First-principles data

Hf₂Co₃Pt₃ [#47] by DFT-r2SCAN → DOS(E_F) (with SOC) 0.30 per eV per atom, SOC-corrected cohesive energy 5.85 eV/atom
Hf₂NiAsP [#194] by DFT-r2SCAN → DOS(E_F) (with SOC) 0.16 per eV per atom
ZrNbSn [#139] by DFT-r2SCAN → DOS(E_F) (with SOC) 0.51 per eV per atom
HfNi₄Zn [#216] by DFT-r2SCAN → DOS(E_F) (with SOC) 0.69 per eV per atom, SOC-corrected cohesive energy 4.69 eV/atom
Ni2SnSe3 [P-3m1] by DFT-r2SCAN → DOS(E_F) (with SOC) 0.35 per eV per atom
NbVW₆ [#123] by DFT-r2SCAN → DOS(E_F) (with SOC) 0.38 per eV per atom, SOC-corrected cohesive energy 7.13 eV/atom
RhPt₂B [#59] by DFT-r2SCAN → DOS(E_F) (with SOC) 0.63 per eV per atom, SOC-corrected cohesive energy 5.63 eV/atom
CsPd2Hg [R-3m] by DFT-r2SCAN → DOS(E_F) (with SOC) 0.29 per eV per atom
BaTaRuAs₂ [#119] by DFT-r2SCAN → DOS(E_F) (with SOC) 0.49 per eV per atom
Sc₃AuO [#127] by DFT-r2SCAN → DOS(E_F) (with SOC) 0.46 per eV per atom
Sc₅Ga₂Bi₂ [#64] by DFT-r2SCAN → DOS(E_F) (with SOC) 0.36 per eV per atom
Cs(NH3)2Te [C2/c] by r²SCAN+rVV10 → DOS(E_F) (with SOC) 0.013 per eV per atom
Mg₂MnAu₈ [#12] by DFT-r2SCAN → DOS(E_F) (with SOC) 0.27 per eV per atom
B19 TiAu [#51] by DFT-r2SCAN → DOS(E_F) (with SOC) 0.69 per eV per atom
ScZrAuZn [#25] by DFT-r2SCAN → DOS(E_F) (with SOC) 0.56 per eV per atom
ScRh₂Sn [#225] by DFT-r2SCAN → DOS(E_F) (with SOC) 0.51 per eV per atom
Zr5Fe2Pt [I4/mcm] by DFT-r2SCAN → DOS(E_F) (with SOC) 1.01 per eV per atom, SOC-corrected cohesive energy 5.57 eV/atom
Ca₃Ag₄Au₄ [#71] by DFT-r2SCAN → DOS(E_F) (with SOC) 0.35 per eV per atom
VRhPt [#63] by DFT-r2SCAN → DOS(E_F) (with SOC) 0.77 per eV per atom, SOC-corrected cohesive energy 5.54 eV/atom
Sr2Pt3Si5 [Ibam] by DFT-r2SCAN → DOS(E_F) (with SOC) 0.29 per eV per atom
CaAcOsO₆ [#149] by DFT-r2SCAN → DOS(E_F) (with SOC) 0.43 per eV per atom
PaPt₂Al [#194] by DFT-r2SCAN → DOS(E_F) (with SOC) 0.67 per eV per atom
SrCa₂Au₆ [#71] by DFT-r2SCAN → DOS(E_F) (with SOC) 0.31 per eV per atom
Hf2Nb2Pd [I4/mmm] by DFT-r2SCAN → DOS(E_F) (with SOC) 0.81 per eV per atom
Nb₂PdPt₆ [#12] by DFT-r2SCAN → DOS(E_F) (with SOC) 0.53 per eV per atom
La₃Pt₄Au₂ [#12] by DFT-r2SCAN → DOS(E_F) (with SOC) 0.46 per eV per atom
Pt₃InGa₂ [#11] by DFT-r2SCAN → DOS(E_F) (with SOC) 0.24 per eV per atom
Ta₂CP [#194] by DFT-r2SCAN → DOS(E_F) (with SOC) 0.30 per eV per atom, SOC-corrected cohesive energy 7.34 eV/atom
La₃Sn₅ [#63] by DFT-r2SCAN → DOS(E_F) (with SOC) 0.70 per eV per atom
AcPdPtO₆ [#163] by DFT-r2SCAN → DOS(E_F) (with SOC) 0.59 per eV per atom
Ba2Au4Zn3Ge [P-4m2] by DFT-r2SCAN → DOS(E_F) (with SOC) 0.35 per eV per atom
UFe₄Al₈ [#139] by DFT-r2SCAN → DOS(E_F) (with SOC) 0.55 per eV per atom